When Ti3InC2 [P63/mmc] is calculated with DFT-PBEsol, the V/N is 13.1 Å^3/atom.

We ran DFT (r2SCAN) on HfPd5Si [P4/mmm] and found that its V/N is 15.5 Å^3/atom.